[r²SCAN with semicore states] InGaZnO4 quenched into the amorphous state at 3 K ps⁻¹, In atom (bonded to 5 O at 2.09 to 2.31 Å), quenched sample no. 5, free of defects (remark: such values missed their lab check, which had only other elements; a learned potential made the glass): quadrupole coupling C_Q of ¹¹⁵In = -154 MHz